Calculated properties

Hg2K (Imma) by revPBE => density of electronic states g(E) within roughly 0.2 eV on either side of the Fermi level 0.445 states/eV per atom
AsCeS (P4/nmm) by PBEsol => density of electronic states g(E) within roughly 0.2 eV on either side of the Fermi level 1.796 states/eV per atom, degree of spin polarisation around EF 80.97 %, largest on-site spin moment 0.603 μ_B
N3NbTi2 (001) (I4/mmm), 12.8 Å film by PBEsol => density of electronic states g(E) within roughly 0.2 eV on either side of the Fermi level 0.471 states/eV per atom
Hf2Se3Te3Zr (Cm), nanosheet, 1 layer by PBE+D3(BJ) => density of electronic states g(E) within roughly 0.2 eV on either side of the Fermi level 0.186 states/eV per atom
Ti (P6/mmm), (0001) surface, 9.3 Å film by PBE => density of electronic states g(E) within roughly 0.2 eV on either side of the Fermi level 1.137 states/eV per atom
GaLi2Pd (F-43m) by WC => density of electronic states g(E) within roughly 0.2 eV on either side of the Fermi level 0.358 states/eV per atom, mean magnitude of the group velocity on the Fermi surface 8.595 10⁵ m/s
alpha-MoSi2 (001) (I4/mmm), 15.7 Å film by LDA (remark: doubtful) => density of electronic states g(E) within roughly 0.2 eV on either side of the Fermi level 0.287 states/eV per atom
SSeTi2 (11-20) (P-6m2), 11.5 Å film by PW91 => density of electronic states g(E) within roughly 0.2 eV on either side of the Fermi level 0.786 states/eV per atom
Mo2W5 (100) (Fmmm), 4.8 Å film by PBE => density of electronic states g(E) within roughly 0.2 eV on either side of the Fermi level 0.980 states/eV per atom
N3V2 (10-10) (P-3m1), 4.8 Å film by r2SCAN => density of electronic states g(E) within roughly 0.2 eV on either side of the Fermi level 0.308 states/eV per atom
BCFe (10-10) (P63mc), 7.1 Å film by PBEsol (remark: doubtful: the cells may differ in a second way, such as a distortion that only some of them made, so their differences needn't come from the stated change) => density of electronic states g(E) within roughly 0.2 eV on either side of the Fermi level 0.575 states/eV per atom, degree of spin polarisation around EF -47.03 %, largest on-site spin moment 2.552 μ_B
Mo2TaW (110) (Fm-3m), 9.1 Å film by PBEsol => density of electronic states g(E) within roughly 0.2 eV on either side of the Fermi level 0.746 states/eV per atom